Computed values

## isolated neutral Al–Sn atom pair, lowest-energy electronic state found
scalar-relativistic r²SCAN results
energy of the highest occupied orbital at an internuclear distance of 2 Å: -4.59 eV
energy of the highest occupied orbital at an internuclear distance of 2.2 Å: -4.61 eV
energy of the highest occupied orbital at an internuclear distance of 2.4 Å: -4.76 eV